At the HSE06 level, hexagonal K3Bi (space group No. 194) shows a calculated band gap of 0.54 eV.
According to HSE06, CrIBr2 (space group No. 2) has a calculated least direct gap of 2.51 eV.
According to r2SCAN, LaCo2Ni2B4 (space group No. 81) has a volume of 10.8 Å³/atom.
According to r²SCAN+rVV10, RbCaBrCl2 (space group P4mm) has a net moment of 0.00 μB/atom.
According to r2SCAN, TaIrP (space group No. 62) has an energy of formation of -0.70 eV/atom.
At the HSE06 level, MgBeTe2 (space group No. 33) shows a calculated least direct gap of 3.26 eV.
According to r2SCAN, K2Fe2GeAs4 (space group No. 132) has a net moment of 0.00 μB/atom.
According to r²SCAN+rVV10, Li4SrAs2 (space group No. 166) has a calculated band gap of 1.25 eV.
According to r²SCAN+U+rVV10, FrRaCrF5 (space group I4/mmm) has an energy of formation of -3.27 eV/atom.
At the HSE06 level, ThSn2O4 (space group No. 139) shows a calculated band gap of 2.05 eV.
At the PBE level, KLa(CO3)2 (space group No. 26) shows a density of 3.35 g/cm³, an energy above competing phases of 12 meV/atom and a cohesive energy of 6.11 eV/atom.
According to r2SCAN, Mn3Zn (space group P4/mmm) has a largest atomic moment of 3.81 μB, a magnetisation of 0.78 T, a size of the spin polarisation at Fermi level of 34 % and a lead of parallel spins over the best other order of -115 meV per magnetic atom.
At the r2SCAN level, LuPt3B2 (space group No. 191) shows a volume of 13.9 Å³/atom.
According to r2SCAN, L21 MnFe2P has a density of 7.68 g/cm³, an energy above competing phases of 303 meV/atom, a cohesive energy of 4.08 eV/atom and a states at Fermi level of 0.49 per eV per atom.
At the r²SCAN+U level, U8O19 (space group P63/mcm) shows a largest atomic moment of 1.70 μB, a magnetisation of 0.00 T and a lead of parallel spins over the best other order of -3 meV per magnetic atom.
At the r2SCAN level, FeSn2 (space group No. 140) shows a largest atomic moment of 2.50 μB, a magnetisation of 0.00 T, a size of the spin polarisation at Fermi level of 0.0 % and a lead of parallel spins over the best other order of -63.4 meV per magnetic atom. When it is measured, the ordered moment is 1.6 μB (tetragonal, for Fe, neutron diffraction).